First-principles data

WCrMo in Fmm2
functional: RPA@r2SCAN
ΔH_mix relative to WCr2 (I4/mmm) and WMo2 (I4/mmm): 41.37 meV atom⁻¹